tetragonal Ga2IrMn (P4/mmm) was studied in DFT-PBE, where its net magnetic moment μ equals 0.57 Bohr magnetons per atom.